Computed values

formula, case, functional, remark, result
low-density amorphous InGaZnO4 (4.75 g/cm³), "Ga atom (bonded to 4 O; 3.44 Å from the defect) at interstitial H (charge +1; as a hydroxyl; nearest metals Zn at 2.5 Å, In at 2.6 Å, Ga at 2.6 Å, Zn at 2.6 Å and Zn at 2.8 Å)", LAK on r2SCAN geometries, such values missed their lab check; a learned potential made the glass; includes a lasting rearrangement of the glass, C_Q(⁷¹Ga) 20.2 MHz
F atom loss from gas-phase VF4⁻ to give VF3⁻, -, ωB97M-V//ωB97X-D3(BJ), not checked against measurements, 0 K dissociation energy 5.94 eV